DFT results

orthorhombic Sc2CuAuGa2 (space group Pmc21) by TM (remark: doubtful: it includes the strain energy of another functional's geometry) → alloy formation enthalpy from the Pnma parent compounds ScCuGa and ScAuGa 3.62 meV/atom